First-principles data

| compound | space group | functional | result |
|---|---|---|---|
| LiAlC₄N₄ | P4̄3m | PBEsol | lowest zone-center optical phonon frequency (negative if imaginary) 55.94 cm⁻¹; average ε_∞ 2.005; zero-frequency electronic refractive index (directional average) 1.416; refractive index difference n_e − n_o 0.000 |
| Sc₄CAs₂ | I4/mmm | PET-OMat-S (machine-learned potential) | formation energy from the elements -1.0 eV/atom |